DFT results

We ran rev-vdW-DF2 on a Bi substitutional on Hf in TiHfTe4 in #10 (1 out of 4) and found that its density of states within about 0.4 eV of the Fermi level is 0.375 states/eV per atom.
When RuCoNi2Al4 in P4/mmm is calculated with r²SCAN+rVV10, the density of states within about 0.4 eV of the Fermi level is 0.268 states/eV per atom, the spin polarisation near the Fermi level is 18.35 % and the largest spin moment on one atom is 1.047 μB.
We ran DFT-PBEsol on Ba2N2F in C2/c and found that its density of states within about 0.4 eV of the Fermi level is 0.342 states/eV per atom.
We ran HISS on In2V3HfC2 in #156 and found that its density of states within about 0.4 eV of the Fermi level is 0.375 states/eV per atom.
We ran r²SCAN+SOC on Zr substituting for Hf in HfRu2FeC in P2/m (1 in 6) and found that its density of states within about 0.4 eV of the Fermi level is 0.432 states/eV per atom.
When PtPd8Te6 in #6 (pair arrangement: intermediate) is calculated with HISS, the density of states within about 0.4 eV of the Fermi level is 0.397 states/eV per atom.
When a Mn substitutional on Co (site 1 of 2) in NiCo3Si8 in #123 (1 out of 12) is calculated with MS-B86bl, the density of states within about 0.4 eV of the Fermi level is 0.335 states/eV per atom.
When a Pb substitutional on Ag in Al7AgCa2 in #99 (1 out of 4) is calculated with DFT (r2SCAN), the density of states within about 0.4 eV of the Fermi level is 0.245 states/eV per atom.